First-principles data

- amorphous mixed oxide of indium, gallium and zinc in the atomic proportions 1:3:2, O atom (bonded to 2 Ga and 1 Zn; 2.94 Å from the defect) at an O vacancy (charge +2; the missing O was bonded to 1 In, 1 Ga and 2 Zn; nearest metals In at 2.4 Å, Zn at 2.5 Å, Zn at 2.8 Å, Ga at 3.0 Å and Ga at 3.3 Å): LAK on r²SCAN geometries (remark: such values missed their lab check; a learned potential made the glass) ¹⁷O quadrupole coupling constant (C_Q) -5.02 MHz